Computed values

At the r2SCAN+rVV10 level, the etch reaction ZrF4(s) + 2 CH3CN(g) → ZrF4(CH3CN)2(g) of ZrF4(s) (space group C2/c) shows a total reaction energy per atom removed of 1.28 eV.

At the r2SCAN+rVV10//rev-vdW-DF2 level, the reaction HCOOH* → HCO* + OH* on Rh(111) precovered with 1.9 (Cp) per nm² (in-plane cell area 1.57 nm²) (remark: the same calculation in rev-vdW-DF2 missed its lab check on clean surfaces' barriers; any barrier to entering the layer is left out; the slab's lower magnetic state isn't used) shows a transition-state level on the energy profile, with the gas-phase reactant as zero of -0.63 eV.

At the transition-state theory on ωB97M-V//r2SCAN+rVV10 with a CCSD(T) cluster correction level, the ligand transfer F* + B(CH3)3 → CH3* + BF(CH3)2, which hands CH3 to a top Si atom (originally bonded to 3 O and 1 F) on α-cristobalite SiO2(101), θ(F) = 4.9 nm⁻² (surface area of 1.63 nm² per cell) (remark: r2SCAN+rVV10 missed its lab check on barriers) shows a base-10 logarithm of the forward rate per unoccupied site in s⁻¹, from the gas at 1 Torr, 150 °C of -21.6, a base-10 logarithm of the forward rate per unoccupied site in s⁻¹, from the gas at 1 Torr, 250 °C of -17.6, a base-10 logarithm of the forward rate per unoccupied site in s⁻¹, from the gas at 1 Torr, 350 °C of -14.9, a log10(k/s⁻¹) from the adsorbed state at 150 °C of -13.5, a log10(k/s⁻¹) from the adsorbed state at 250 °C of -9.0 and a log10(k/s⁻¹) from the adsorbed state at 350 °C of -5.9.

According to DFT-HSE06, O_i point defect near the interface of a-Al2O3 on a-In3GaZn2O8 (inside the amorphous Al2O3 film, 5.6 Å off interface 1, 0 state bonded to 1 aluminum and 1 oxygen, -2 state bonded to 3 aluminum) (remark: one site in one model; shallow levels aren't counted) has an equilibrium trap charge state with E_F at E_v of a-In3GaZn2O8 of 0.00 e and a q at E_F = E_CBM of amorphous In3GaZn2O8 of -2 e.

At the r2SCAN on HSE06 geometries level, the Nb–Mg complex (Nb_Zr–Mg_Zr) in baddeleyite (ZrO2) (charge -2, spin 1/2, about C1 symmetry, nucleus: Nb with 7 O at 1.99 to 2.28 Å, part of the defect and with the most spin) (remark: transition-metal guests' couplings missed their lab check; the orbital term is left out, and may be large; in a test radical the isotropic part was over 25% off the all-electron value) shows an axial part (A∥ − A_iso)/2 of the niobium-93 hyperfine tensor of 89.3 MHz.

According to HSE06 + transition-state theory with r2SCAN prefactors, interstitial hydrogen in amorphous indium gallium zinc oxide (In:Ga:Zn = 1:4:1) (174-atom model no. 6) (remark: a learned potential made the glass; the activation energy is too high, to judge by measurements) has a log10(D [cm²/s]) (q = +1, T = 100 °C) of -19.3, a log10(D [cm²/s]) (q = +1, T = 200 °C) of -15.4, a log10(D [cm²/s]) (q = +1, T = 300 °C) of -12.9 and a log10(D [cm²/s]) (q = +1, T = 400 °C) of -11.1.

According to RPBE on r2SCAN geometries, substitutional Re on the Ti site in TiAlN2 (space group I4_1/amd, tetragonal) (ordered alloy) (remark: not checked against measurements) has a heat of solution of rhenium (references: bulk Re and bulk Ti) of 3.94 eV.

According to r2SCAN-D4//ωB97X-D3(BJ), the gas-phase ligand metathesis Rh(hfac)(CO)2 + AlH(CH3)2 → RhH(CO)2 + Al(hfac)(CH3)2 (hfac: hexafluoroacetylacetonate) (remark: not checked against measurements) has an enthalpy change of the reaction at 298 K of -81.9 kJ/mol.

According to RPBE//r2SCAN+rVV10, the etch step (*Ge)(*Si)(*SiF)GeF + F(g) → (*Ge)(*Si)GeF2 + *SiF• (F• breaking the Ge-Si dimer bond, from the Ge side) on Si0.5Ge0.5(100)(2×1) with one F per dimer atom (at a site where one Ge atom starts bonded to F at 1.74, Si at 2.40, Si at 2.47, Ge at 2.44 Å, 1.22 nm² cell) (remark: not checked against measurements; one random arrangement of the alloy) has a reaction energy relative to the separated reactants of -2.85 eV.

According to PBEsol on r2SCAN geometries, Ag in solid solution in TaN (space group P-62m, hexagonal) (chemical-potential range limited by precipitation of the pure elements or by vacancies forming spontaneously, without other compounds as competing phases) (remark: not checked against measurements; may not be converged with the cell's size; this route is in doubt) has an equilibrium interstitial diffusion activation energy Q in the Ta-rich limit, measured from its lowest-energy site of 8.34 eV and an equilibrium interstitial diffusion activation energy Q in the N-rich limit, measured from its lowest-energy site of 11.03 eV.

At the r2SCAN+rVV10 level, WCl5 over fluorinated rutile TiO2(110) bearing F at 5.2 nm⁻² in terminal and 5.2 nm⁻² in bridging sites (undissociated, 0.87 molecules/nm²) (remark: a self-trapped state could be lower; the gap nearly closes, so it's sensitive to the cell and method; the surface is metastable, as it has a lower form) shows a deformation energy of the surface of 1.42 eV, a molecular deformation energy on adsorption of 0.60 eV, an interaction energy of adsorbate and substrate frozen in their adsorbed geometries of -3.26 eV, an E_ads,nl (nonlocal dispersion part of the adsorption energy) of -0.50 eV, an adsorption-induced change in zero-point energy of 0.03 eV and a highest harmonic wavenumber of the adsorbate of 421 cm^-1.

According to r2SCAN+rVV10, monolayer α-In2Se3-type GaInS3 whose planes run S, Ga, S, In, S from the bottom (polar start, lower cation fourfold and upper cation sixfold coordinated, relaxed) (remark: not checked against measurements) has a distance between the top and bottom atomic planes of 6.09 Å, a height of the middle anion above the metals' mean of 0.262 Å, an out-of-plane 2D polarization (positive upward) of -15.44 pC/m and an electrostatic potential jump across the slab, top minus bottom vacuum of -1.744 V.

According to LAK on r2SCAN geometries, an O atom (bonded to 3 Ga at 1.87 to 1.88 Å) in amorphous gallium zinc oxide with an atomic Ga:Zn ratio of 2:1 (melt-quench model no. 3, without defects) (remark: such values missed their lab check; a learned potential made the glass) has a ¹⁷O QCC (C_Q) of 4.75 MHz.

At the r2SCAN+rVV10 level, a w-Al0.67Sc0.33N(0001) capacitor (Pt(111) electrodes, shorted, V = 0) (8 cation planes thick, ordered alloy with zigzag chains of the rarer cation, fcc Pt strained to fit the film, abrupt single-domain model, with Nb in place of the metal of the electrode's first plane at its top interface, polarized toward the top interface, planes counted from the interface that the polarization points away from) (remark: not checked against measurements; an electrode reconstructed) shows a layer-resolved density of states at E_F for cation layer 7 of 0.0071 per eV per cation and a layer-resolved density of states at E_F for cation layer 8 of 0.025 per eV per cation.

At the r2SCAN+rVV10//rev-vdW-DF2 level, the reaction HCOOH* → HCO* + OH* on Ir(111) precovered with 1.9 (EtCp) per nm² (in-plane cell area 1.61 nm²) (remark: not checked against measurements) shows a Δ_rE for separately adsorbed species of -0.18 eV.

According to DFT-HSE06, the Zn–Sn complex (Zn_Ga–Sn_In) in InGaZnO4 (space group P2/m, monoclinic) (cation-ordered model, 6-fold O-coordinated In site, mean neighbour distance 2.19 Å, spin moment 1 μB at charge +1 and 0 μB at charge 0) has a configuration coordinate displacement ΔQ for the +1/0 transition of 2.70 amu^½ Å and a maximum ionic displacement between the +1 and 0 charge states of 0.15 Å.

According to RPBE + defect scattering theory, interstitial N next to a vacancy of Zr in Zr3Al (space group Pm-3m) (remark: not checked against measurements) has a Δρ_0/c in the dilute limit of 50.8 μΩ cm per at.%.

At the DFT-HSE06 level, a Si vacancy near the SiO2/Si0.75Ge0.25(110) interface (Si0.75Ge0.25 strained to Si) (at a depth of 2.6 Å in the Si0.75Ge0.25 from interface 2, with 2 Ge + 2 Si as nearest neighbors) (remark: one site in one model; shallow levels aren't counted; includes a wider rearrangement of the stack) shows a stable charge state q at E_F = E_V (Si0.75Ge0.25) of 0.00 e and a most stable defect charge when the Fermi energy is at the bottom of the Si0.75Ge0.25 conduction band of -2 e.

According to DFT-r2SCAN, an O atom (bonded to 4 In; 2.93 Å from the defect) at an O vacancy (charge +2; the missing O was bonded to 1 In and 3 Zn; nearest metals Zn at 1.8 Å, Zn at 2.0 Å, In at 2.7 Å, Zn at 2.7 Å and In at 3.3 Å) in amorphous In-Zn oxide (In:Zn = 2:1) (remark: not checked against measurements; a learned potential made the glass; without the cell's charged background, about 0.2 eV higher per unit of positive charge; with the core hole its sign may differ) has an initial-state contribution to the O 1s binding energy shift from the average over O atoms in the defect-free film of 0.50 eV and an initial-state ΔBE(O 1s) vs. the same atom without the defect of 0.42 eV.

At the DFT-r2SCAN level, a Ga atom (bonded to 4 O; 2.84 Å from the defect) at interstitial H (charge -1; as H on metal; nearest metals Ga at 1.5 Å, In at 2.5 Å, Ga at 2.8 Å, Ga at 2.9 Å and Ga at 3.2 Å) in amorphous indium gallium oxide with an atomic In:Ga ratio of 1:5 (remark: such values missed their lab check; a learned potential made the glass; usually not the lowest form at this charge) shows a ⁷¹Ga QCC (C_Q) of 17.2 MHz and an asymmetry parameter η of the electric field gradient tensor of 0.29.

According to r2SCAN ΔSCF on r2SCAN+rVV10 geometries, a Fe atom (in C4FeO4; bonded to 4 C, and to N of the surface) of the adsorbed product of the step Fe(CO)5 → Fe(CO)4* + CO on β-Si3N4(0001) with 6.0 NH2 and 6.0 NH per nm² (coverage 0.67 per nm²) (remark: not checked against measurements; the product may have lower forms; less sure, as electrons probably drifted into a level that the hole pulls down; less sure for a transition metal in a compound) has a Fe 2p3/2 core-level shift with respect to Fe bound to 5 C atoms in gaseous Fe(CO)5 of -3.06 eV and an electronic relaxation part of the iron 2p3/2 XPS shift, referenced to Fe attached to 5 C in Fe(CO)5 vapour of -1.02 eV.

According to RPBE on rescaled rev-vdW-DF2 geometries, subsurface interstitial N under the Si-terminated ZrSi2(021) surface (axes c < a < b, the most weakly bound atom of an adsorbed layer of 4.9 N atoms/nm² (3 per cell), with the others left on the surface, most stable site 2.58 to 5.16 Å deep) (remark: the same calculation in rev-vdW-DF2 missed its lab check on pure metals) has an E_rel with respect to N_ads of 2.00 eV.

According to DFT-r2SCAN, in-plane diffusion of O in the Σ3 (111)/[1-10] symmetric tilt GB of BCC W (remark: this method missed its lab check) has an E_segr vs the solute in its ground-state site in bulk W (<0 = bound) of -3.78 eV.

According to TASK on r2SCAN geometries, Ti-doped InGaZnO4 (R3m, 4% of In sites, 4.9×10²⁰ cm⁻³) (periodically doped crystal, Ga and Zn segregated by layer, neutral dopants, cell held at the pristine r2SCAN size and shape, no spin-orbit interaction) (remark: not checked against measurements; the band is ill-defined, so it's taken as rigid; dopant states pin the Fermi level, so the carrier count is an estimate) has an E_F relative to the CB edge of 0.646 eV.